GGA-PBE predicts that C substituting for N (next to 2 Al and 2 Ga) in GaAl4N5 in Imm2, No. 44 (10% C doping) (remark: doubtful) has a net magnetic moment of the simulation cell (spin only) of 0.488 μ_B and a maximum site-projected spin moment of 0.081 μ_B.